Compound & Space group & Case & Functional & Spin density integrated over the atom's Voronoi cell [electrons] \\
\hline
diamond cubic silicon & - & iron–germanium complex (Fe$_{i}$–Ge$_{Si}$), charge +1, spin 3/2, about Cs symmetry, nucleus: Si with 4 Si at 2.33 to 2.39 Å and 1 Fe at 2.47 Å, 2.47 Å from the atom with the most spin & r²SCAN on HSE06 geometries & 0.026 \\
4H-SiC & P63mc & Cu on Si's site, 4H polytype, charge 0, spin 3/2, on the hexagonal site of Si, about C3v symmetry, nucleus: Si with 4 C at 1.86 to 1.90 Å, 3.1 Å from the atom with the most spin, mean of 3 alike & PBEsol on HSE06 geometries & 0.017 \\